r2SCAN on HSE06 geometries gives F replacing O next to Cl replacing O in monoclinic zirconia in #14 (charge +1, spin 1/2, on the O site with 3 Zr at a mean 2.09 Å and the O site with 3 Zr at a mean 2.09 Å, about C1 symmetry, nucleus: O with 4 Zr at 2.17 to 2.26 Å, 2.17 Å from the atom with the most spin) a quadrupole coupling eQVzz/h of ¹⁷O of -1.06 MHz and a net spin on the atom (in its Voronoi cell) of 0.034 electrons.
r2SCAN+rVV10 gives the reaction Bi(CH3)3(g) → Bi(CH3)2* + CH3* (dissociative adsorption; Bi(CH3)2 goes to the In atom and CH3 to the P atom) at the two atoms of one dimer (bare In and bare P) on clean InP(001)-2×4 with mixed dimers (2.77 nm² cell) (remark: this method missed its lab check on barriers) an activation barrier (from the adsorbed state) of 2.12 eV, a transition-state energy (relative to the separated reactants) of 1.51 eV and a reverse barrier of 2.84 eV.
RPBE//rev-vdW-DF2 gives the reaction CF2* → CF* + F* on Pt(111) an activation barrier from the adsorbed reactant of 0.86 eV.
PBE0-D3(BJ)/SMD//B3LYP-D4 with 12 explicit outer waters gives the deprotonation of [Pt(C2H3N3)(H2O)3]²⁺ in water to give [Pt(C2H3N3)(OH)(H2O)2]⁺ and H⁺ (ligand, in any protonation state: 1,2,4-triazole) (remark: the same calculation in ωB97M-V/SMD missed its lab check; the method's mean absolute error on like measurements is 2.2 log units) a pKa at 25 °C of 1.6.
r2SCAN on r2SCAN+rVV10 geometries predicts that a surface Ru atom (bonded to 2 H and 9 Ru, and to C of the adsorbate; 0.1 Å above the adsorbate-free surface's top heavy atom) beside intact adsorbed CF2 on H_fcc/Ru(0001) at θ_H = 1 (adsorbed at an areal density of 0.99/nm²) (remark: at best metastable, as a reacted form is lower; a bond of the surface opens) has a Bader charge of Ru (ground state) of 0.22 e and a Bader charge of Ru (with the core hole, counting its charge) of -0.12 e.
binary-encounter-Bethe (BEB) theory on G0W0 levels//ωB97X-D3(BJ) predicts that gaseous HfI(NMe2) (name: (dimethylamido)iodohafnium) (remark: not checked against measurements) has an electron-impact ionization rate coefficient (Maxwellian electrons, kT = 2 eV) of 2.3e-15 m³/s, an electron-impact ionization rate coefficient (Maxwellian electrons, kT = 3 eV) of 1.1e-14 m³/s, an electron-impact ionization rate coefficient (Maxwellian electrons, kT = 5 eV) of 5e-14 m³/s and an electron-impact ionization rate coefficient (Maxwellian electrons, kT = 10 eV) of 1.9e-13 m³/s.
PBEsol on rescaled r2SCAN geometries predicts that a suspended (11-20)-oriented film, 3.01 nm in thickness, of hexagonal osmium in #194 (22-monolayer film, J ∥ [1-100], 300 K) (remark: not checked against measurements; functionals differ widely on its moments) has a ballistic conductance per width (Fermi level shifted by -0.2 eV) of 24.9 G₀/nm, a ballistic conductance per width (Fermi level shifted by -0.1 eV) of 25.8 G₀/nm, a ballistic conductance per width (Fermi level shifted by +0.1 eV) of 26.4 G₀/nm and a ballistic conductance per width (Fermi level shifted by +0.2 eV) of 26.5 G₀/nm.
ωB97M-V//ωB97X-D3(BJ) (ωB97X-V for some structures) gives the gas-phase silylation MoI4 + SiHCl3 → Mo(SiCl3)I3 + HI (remark: not checked against measurements) an activation enthalpy at 298 K (from separated reactants, triplet path) of 132.2 kJ/mol.